- amorphous form of InGaZnO4, Ga atom (bonded to 5 O; 2.55 Å from the defect) at interstitial H (charge -1; as a hydroxyl; nearest metals Ga at 2.6 Å, Zn at 2.6 Å, Zn at 2.8 Å, In at 2.9 Å and In at 3.1 Å): DFT-r2SCAN (remark: such values missed their lab check; a learned potential made the glass; metals trap two of the electrons, and in HSE06 such forms are almost never as stable as charge +1) quadrupole coupling C_Q of ⁷¹Ga -15.2 MHz, field-gradient asymmetry η 0.81
- amorphous form of Ga2O3, Ga atom (bonded to 5 O; to 4 O without the defect; 2.76 Å from the defect) at interstitial H (charge -1; as a hydroxyl; nearest metals Ga at 2.6 Å, Ga at 2.6 Å, Ga at 2.8 Å, Ga at 2.8 Å and Ga at 2.9 Å): LAK on r2SCAN geometries (remark: such values missed their lab check; a learned potential made the glass; metals trap two of the electrons, and in HSE06 such forms are almost never as stable as charge +1; the sign means little, as η is near 1) quadrupole coupling C_Q of ⁷¹Ga 18.5 MHz